Simulation summary

PBEsol on rescaled r2SCAN geometries predicts that a sulfur interstitial in Ir in No. 225 (under 1 bar each of H2S and H2, if no compound forms) (remark: not checked against measurements; the small cell strains the interstitial, raising its energy) has a log10 of the solubility in S atoms per host atom (100 °C) of -72.9, a log10 of the solubility in S atoms per host atom (400 °C) of -41.8 and a log10 of the solubility in S atoms per host atom (800 °C) of -27.3.